First-principles data

r²SCAN with spin–orbit coupling predicts that Mn<sub>2</sub>HgRb<sub>3</sub>Br<sub>9</sub> [P-3m1] has a Mn orbital moment for magnetization along the c axis of 0.013 μ_B and an orbital moment μ<sub>L</sub> of Mn for spins parallel to the a axis of 0.013 μ_B.
r²SCAN with spin–orbit coupling gives Pt<sub>3</sub>MnSr<sub>2</sub>Sb<sub>4</sub> [P-4m2] a Mn orbital moment for magnetization along the c axis of 0.010 μ_B and an orbital moment μ<sub>L</sub> of Mn for spins parallel to the a axis of 0.026 μ_B.
r²SCAN with spin–orbit coupling gives Pt<sub>3</sub>Rh<sub>3</sub>Fe<sub>2</sub> [Pmmm] a Fe orbital moment for magnetization along the b axis of 0.064 μ_B and an orbital moment μ<sub>L</sub> of Fe for spins parallel to the a axis of 0.066 μ_B.
r²SCAN with spin–orbit coupling gives CaCrC<sub>2</sub>O<sub>6</sub> [P-1] an orbital moment of Cr with magnetisation in the [0.93 1 0.45] direction of -0.033 μ_B and an orbital moment of Cr with magnetisation in the [1 −0.03 −0.83] direction of -0.011 μ_B.
r²SCAN with spin–orbit coupling predicts that Fe<sub>10</sub>ZrLa [Pmmm] has a La orbital moment for magnetization along the c axis of -0.016 μ_B, a Zr orbital moment for magnetization along the c axis of -0.021 μ_B, a La orbital moment for magnetization along the b axis of -0.015 μ_B and a Zr orbital moment for magnetization along the b axis of -0.022 μ_B.
r²SCAN with spin–orbit coupling gives Ti<sub>2</sub>CrS<sub>6</sub> [C2/m] a Cr orbital magnetic moment (spin quantization axis along [2 0 −3]) of -0.022 μ_B and a Cr orbital moment for magnetization along the b axis of -0.015 μ_B.
r²SCAN with spin–orbit coupling gives MnRb<sub>3</sub>H<sub>8</sub> [P6<sub>3</sub>mc] a Mn orbital moment for magnetization along the c axis of 0.001 μ_B and an orbital moment μ<sub>L</sub> of Mn for spins parallel to the a axis of 0.003 μ_B.
r²SCAN with spin–orbit coupling predicts that Mn<sub>2</sub>TeSe<sub>3</sub> [Pm] has an orbital moment of Te with magnetisation in the [0.09 0 1] direction of 0.041 μ_B and a Te orbital moment for magnetization along the b axis of 0.039 μ_B.
r²SCAN with spin–orbit coupling gives IrFe<sub>2</sub>B [Cmcm] a Fe orbital moment for magnetization along the c axis of 0.070 μ_B, an Ir orbital moment for magnetization along the c axis of 0.064 μ_B, a Fe orbital moment for magnetization along the b axis of 0.066 μ_B and an Ir orbital moment for magnetization along the b axis of 0.062 μ_B.
r²SCAN with spin–orbit coupling predicts that NiCu<sub>2</sub>SbS<sub>4</sub> [I-42m] has a Ni orbital moment for magnetization along the c axis of 0.106 μ_B.
r²SCAN with spin–orbit coupling gives FrRb2PtO4 [Immm] an orbital moment μ<sub>L</sub> of Pt for spins parallel to the a axis of -0.002 μ_B, an orbital moment μ<sub>L</sub> of O for spins parallel to the a axis of 0.029 μ_B and an O orbital moment for magnetization along the b axis of 0.001 μ_B.
r²SCAN with spin–orbit coupling predicts that Mn<sub>2</sub>SbAs [P-6m2] has a Mn orbital moment for magnetization along the c axis of 0.020 μ_B, a Sb orbital moment for magnetization along the c axis of 0.016 μ_B, an As orbital moment for magnetization along the c axis of 0.009 μ_B, an orbital moment μ<sub>L</sub> of Mn for spins parallel to the a axis of 0.031 μ_B, an orbital moment μ<sub>L</sub> of Sb for spins parallel to the a axis of 0.017 μ_B and an orbital moment μ<sub>L</sub> of As for spins parallel to the a axis of 0.008 μ_B.
r²SCAN with spin–orbit coupling gives Cu<sub>2</sub>PtPd<sub>2</sub>Mn<sub>2</sub> [C2/m] a Mn orbital moment for magnetization along the b axis of 0.016 μ_B, a Pt orbital moment for magnetization along the b axis of 0.014 μ_B, an orbital moment of Mn with magnetisation in the [1 0 −0.41] direction of 0.015 μ_B, an orbital moment of Pt with magnetisation in the [1 0 −0.41] direction of 0.005 μ_B and an orbital moment of Cu with magnetisation in the [1 0 −0.41] direction of 0.005 μ_B.
r²SCAN with spin–orbit coupling predicts that AlCrVC [P-3m1] has an orbital moment of Cr with magnetisation in the [0.50 1 0.31] direction of -0.006 μ_B and an orbital moment of Cr with magnetisation in the [0.50 1 −0.12] direction of 0.006 μ_B.
r²SCAN with spin–orbit coupling gives Fe<sub>5</sub>Ti [Cmmm] an orbital moment μ<sub>L</sub> of Ti for spins parallel to the a axis of -0.019 μ_B and a Ti orbital moment for magnetization along the b axis of -0.019 μ_B.
r²SCAN with spin–orbit coupling predicts that Co<sub>5</sub>YP<sub>2</sub> [Immm] has an orbital moment of Y with magnetisation in the [0.55 1 0] direction of -0.001 μ_B and an orbital moment of Y with magnetisation in the [1 −0.18 0] direction of -0.005 μ_B.
r²SCAN with spin–orbit coupling predicts that CoMg<sub>2</sub>Y<sub>2</sub> [C2/c] has an Y orbital moment for magnetization along the b axis of -0.002 μ_B, a Co orbital moment for magnetization along the b axis of 0.065 μ_B, an orbital moment of Y with magnetisation in the [0.38 0 1] direction of -0.004 μ_B and an orbital moment of Co with magnetisation in the [0.38 0 1] direction of 0.059 μ_B.
r²SCAN with spin–orbit coupling gives Ga<sub>2</sub>Rh<sub>3</sub>Fe [P4/mmm] a Fe orbital moment for magnetization along the c axis of 0.049 μ_B and an orbital moment μ<sub>L</sub> of Fe for spins parallel to the a axis of 0.054 μ_B.
r²SCAN with spin–orbit coupling predicts that Ru<sub>4</sub>FeZr<sub>5</sub> [P4/mmm] has a Fe orbital moment for magnetization along the c axis of 0.027 μ_B and an orbital moment μ<sub>L</sub> of Fe for spins parallel to the a axis of 0.024 μ_B.
r²SCAN with spin–orbit coupling predicts that RhCoFeV [I-4m2] has an orbital moment μ<sub>L</sub> of Rh for spins parallel to the a axis of 0.026 μ_B.
r²SCAN with spin–orbit coupling predicts that La2FeAgN [P4/mmm] has an orbital moment μ<sub>L</sub> of Fe for spins parallel to the a axis of 0.037 μ_B.
r²SCAN with spin–orbit coupling predicts that CuFeSc<sub>4</sub> [P4/mmm] has a Fe orbital moment for magnetization along the c axis of 0.053 μ_B and an orbital moment μ<sub>L</sub> of Fe for spins parallel to the a axis of 0.057 μ_B.
r²SCAN with spin–orbit coupling predicts that Fe<sub>2</sub>Cu<sub>2</sub>Sr<sub>3</sub>O<sub>5</sub>S<sub>2</sub> [I4/mmm] has a Fe orbital moment for magnetization along the c axis of 0.017 μ_B and a Fe orbital magnetic moment (spin quantization axis along [110]) of 0.018 μ_B.
r²SCAN with spin–orbit coupling predicts that Ca2MnPt7P3 [I-4m2] has a Mn orbital moment for magnetization along the c axis of 0.025 μ_B and an orbital moment μ<sub>L</sub> of Mn for spins parallel to the a axis of 0.023 μ_B.
r²SCAN with spin–orbit coupling predicts that Rh<sub>2</sub>Fe [Cmmm] has an orbital moment μ<sub>L</sub> of Fe for spins parallel to the a axis of 0.065 μ_B and a Fe orbital moment for magnetization along the c axis of 0.061 μ_B.
r²SCAN with spin–orbit coupling gives Ni<sub>2</sub>Co<sub>2</sub>V [C2/m] an orbital moment of V with magnetisation in the [0.37 0 1] direction of -0.019 μ_B, an orbital moment of Co with magnetisation in the [0.37 0 1] direction of 0.077 μ_B, an orbital moment of Ni with magnetisation in the [0.37 0 1] direction of 0.034 μ_B, a V orbital magnetic moment (spin quantization axis along [301]) of -0.007 μ_B, a Co orbital magnetic moment (spin quantization axis along [301]) of 0.068 μ_B and a Ni orbital magnetic moment (spin quantization axis along [301]) of 0.028 μ_B.
r²SCAN with spin–orbit coupling gives Pt<sub>2</sub>FeTi [P4/mmm] a Ti orbital moment for magnetization along the c axis of -0.010 μ_B, a Fe orbital moment for magnetization along the c axis of 0.061 μ_B, a Pt orbital moment for magnetization along the c axis of 0.030 μ_B, a Ti orbital magnetic moment (spin quantization axis along [110]) of -0.023 μ_B, a Fe orbital magnetic moment (spin quantization axis along [110]) of 0.056 μ_B and a Pt orbital magnetic moment (spin quantization axis along [110]) of 0.031 μ_B.
r²SCAN with spin–orbit coupling predicts that AuFeLa<sub>2</sub>C [P4/mmm] has an orbital moment μ<sub>L</sub> of Au for spins parallel to the a axis of -0.004 μ_B.
r²SCAN with spin–orbit coupling predicts that O3-type VNaS<sub>2</sub> has a V orbital magnetic moment (spin quantization axis along [124]) of -0.040 μ_B.
r²SCAN with spin–orbit coupling gives RuCaO<sub>4</sub> [I4<sub>1</sub>/amd] a Ru orbital moment for magnetization along the c axis of -0.059 μ_B, an O orbital moment for magnetization along the c axis of 0.005 μ_B, an orbital moment μ<sub>L</sub> of Ru for spins parallel to the a axis of -0.043 μ_B and an orbital moment μ<sub>L</sub> of O for spins parallel to the a axis of 0.005 μ_B.
r²SCAN with spin–orbit coupling predicts that CoScP [P-62m] has a Co orbital moment for magnetization along the c axis of 0.039 μ_B and an orbital moment μ<sub>L</sub> of Co for spins parallel to the a axis of 0.043 μ_B.
r²SCAN with spin–orbit coupling predicts that HfMnAs [Pnma] has an orbital moment μ<sub>L</sub> of Hf for spins parallel to the a axis of 0.014 μ_B, an orbital moment μ<sub>L</sub> of Mn for spins parallel to the a axis of 0.047 μ_B and a Mn orbital moment for magnetization along the b axis of 0.047 μ_B.